Computed values

Osmium replacing aluminum in sapphire (alumina) (charge +2, spin 3/2, about C3 symmetry, nucleus: Os with 6 O at 1.91 to 1.96 Å, part of the defect and with the most spin) was studied in PBEsol on HSE06 geometries (remark: transition-metal guests' couplings missed their lab check; the orbital term is left out, and may be large; the isotropic part lacks core polarization), where its b(¹⁸⁹Os) (with A∥ = a + 2b) equals 0.95 MHz.
Within r2SCAN on HSE06 geometries, osmium replacing silicon in alpha-quartz silica (space group P3_221, trigonal) (charge +2, spin 1, about C2 symmetry, nucleus: Os with 4 O at 1.77 to 1.78 Å, part of the defect and with the most spin) (remark: transition-metal guests' couplings missed their lab check; the ground state is unsure; the orbital term is left out, and may be large; the isotropic part lacks core polarization; in a test radical the isotropic part was over 25% off the all-electron value) is found to have a b(¹⁸⁹Os) (with A∥ = a + 2b) of -9.56 MHz.